{"formula": "clean copper (100) surface", "case": "reaction Ru(tmm)(CO)3 → Ru(tmm)(CO)2* + CO* (Ru(tmm)(CO)3 = tricarbonyl(trimethylenemethane)ruthenium) at a full inhibitor layer of aniline (bound by aniline → C6H6N* + ½ H2; 3.9 per nm²), 1.01 nm² of surface per supercell", "xc": "r²SCAN+rVV10", "remark": "not checked against measurements; a surface atom is drawn up, over an unknown barrier", "reaction energy from the separated reactants to the adsorbed products [eV]": 1.92}
{"formula": "amorphous HfO2 with 6.7 OH per nm²", "case": "reaction [C5HF6O2]* + HfCl4 → Cl* + [C5HF6O2]HfCl3* at a full inhibitor layer of hexafluoroacetylacetone (enol) (bound by Hhfac + OH* → C5HO2F6* + H2O; 2.5 per nm²), less one molecule per cell,, 1.19 nm² cell", "xc": "r²SCAN+rVV10", "remark": "not checked against measurements; in the adsorbed product the ligand only bridges to the surface; one patch of a glass that a learned potential made; the reference layer relaxed to a lower form", "reaction energy from the separated reactants to the adsorbed products [eV]": -1.13}
{"formula": "hydroxylated rutile SnO2(110), with 4.7 terminal OH and 4.7 bridging OH per nm²", "case": "reaction O-H* + MoCl5 → O-MoCl4* + HCl at a full inhibitor layer of (dimethylamino)trimethylsilane (bound by SiMe3(NMe2) + H* → SiC3H9* + C2H7N; 2.3 per nm²), 1.29 nm² cell", "xc": "optB88-vdW//r²SCAN+rVV10", "remark": "not checked against measurements; sensitive to the slab's thickness", "ΔEr for non-interacting reactants going to non-interacting products [eV]": 1.39}
{"formula": "TiN(111) slab with NH groups filling all the positions that would continue the N sublattice", "case": "reaction Ru(tmm)(CO)3 → Ru(tmm)(CO)2* + CO (Ru(tmm)(CO)3 = tricarbonyl(trimethylenemethane)ruthenium), 0.93 nm² of surface per supercell", "xc": "optB88-vdW//r²SCAN+rVV10", "remark": "not checked against measurements; a product has no bond to the surface, and might desorb", "reaction energy from the separated reactants to the adsorbed products [eV]": 0.69, "ΔEr for non-interacting reactants going to non-interacting products [eV]": 0.94, "desorption energy of the gaseous by-product [eV]": 0.26}
{"formula": "clean tungsten (110) surface", "case": "reaction [C5H7O2]* + Hf(MeCp)2Me2 → Me* + [C5H7O2]Hf(MeCp)2Me* (Hf(MeCp)2Me2 = dimethylbis(methylcyclopentadienyl)hafnium) at a full inhibitor layer of acetylacetone (enol) (bound by Hacac → C5H7O2* + ½ H2; 2.7 per nm²), 1.48 nm² of surface per supercell", "xc": "optB88-vdW//r²SCAN+rVV10", "remark": "not checked against measurements", "reaction energy from the separated reactants to the adsorbed products [eV]": 0.21}
{"formula": "(101)-oriented α-cristobalite SiO₂ with surface Si–H species at an areal density of 4.9 nm⁻²", "case": "reaction Mo(CO)6 → Mo(CO)5* + CO, 1.63 nm² of surface per supercell", "xc": "HSE06-D3(BJ)//r²SCAN+rVV10", "remark": "not checked against measurements", "reaction energy from the separated reactants to the adsorbed products [eV]": 0.66, "ΔEr for non-interacting reactants going to non-interacting products [eV]": 0.82, "desorption energy of the gaseous by-product [eV]": 0.15}
{"formula": "clean ruthenium (0001) surface", "case": "reaction Ru(tmm)(CO)3 → Ru(tmm)(CO)2* + CO* (Ru(tmm)(CO)3 = tricarbonyl(trimethylenemethane)ruthenium) at a full inhibitor layer of imidazole (bound by imidazole → C3H3N2* + ½ H2; 4.4 per nm²), 1.57 nm² of surface per supercell", "xc": "optB88-vdW//r²SCAN+rVV10", "remark": "not checked against measurements; the inhibitors move aside, over an unknown barrier", "reaction energy from the separated reactants to the adsorbed products [eV]": -0.70}
{"formula": "hydroxylated wz-ZnO(0001) slab with a bridging OH surface density of 5.6 nm⁻²", "case": "reaction HfCl4 → HfCl3* + Cl* at a full inhibitor layer of butanethiol (bound by BuSH + OH* → C4H9S* + H2O; 5.5 per nm²), less one molecule per cell,, 1.44 nm² of surface per supercell", "xc": "rev-vdW-DF2//r²SCAN+rVV10", "remark": "not checked against measurements; in the adsorbed product the ligand only bridges to the surface; other bonds change too; the polar slab has an unscreened field", "reaction energy from the separated reactants to the adsorbed products [eV]": -0.95}
{"formula": "clean molybdenum (110) surface", "case": "reaction [C6H13S]* + MoO2Cl2 → Cl* + [C6H13S]MoO2Cl* at a full inhibitor layer of hexanethiol (bound by HexSH → C6H13S* + ½ H2; 5.9 per nm²), 1.54 nm² of surface per supercell", "xc": "optB88-vdW//r²SCAN+rVV10", "remark": "not checked against measurements; other bonds change too", "reaction energy from the separated reactants to the adsorbed products [eV]": -2.24, "ΔEr for non-interacting reactants going to non-interacting products [eV]": 1.21}
{"formula": "amorphous Si₃N₄ with F and NH surface densities of 4.3 and 4.3 nm⁻², respectively", "case": "reaction Ru(dmbd)(CO)3 → RuC9H10O3* (in which the surface's Si-N bond parts; Ru(dmbd)(CO)3 = tricarbonyl(2,3-dimethylbutadiene)ruthenium), 1.16 nm² of surface per supercell", "xc": "optB88-vdW//r²SCAN+rVV10", "remark": "not checked against measurements; its edge-sharing tetrahedra may be unusually reactive; one patch of a glass that a learned potential made; the slab has a lower form", "reaction energy from the separated reactants to the adsorbed products [eV]": -0.51}
{"formula": "hydroxylated h-La₂O₃(0001) with 10.0 OH nm⁻²", "case": "reaction O-H* + Hf(NMe2)4 → O-Hf(NMe2)3* + HNMe2 (Hf(NMe2)4 = tetrakis(dimethylamido)hafnium), 1.20 nm² of surface per supercell", "xc": "rev-vdW-DF2//r²SCAN+rVV10", "remark": "not checked against measurements; other bonds change too; the slab has a lower form; the surface has many forms, and lower ones may exist", "reaction energy from the separated reactants to the adsorbed products [eV]": -1.90, "ΔEr for non-interacting reactants going to non-interacting products [eV]": -1.71, "desorption energy of the gaseous by-product [eV]": 0.19}
{"formula": "clean, unfunctionalized surface of amorphous Al₂O₃", "case": "reaction Ru(tmm)(CO)3 → RuC7H6O3* (in which its C bonds to the surface's O; Ru(tmm)(CO)3 = tricarbonyl(trimethylenemethane)ruthenium), 1.11 nm² of surface per supercell", "xc": "rev-vdW-DF2//r²SCAN+rVV10", "remark": "not checked against measurements; one patch of a glass that a learned potential made", "reaction energy from the separated reactants to the adsorbed products [eV]": -0.94}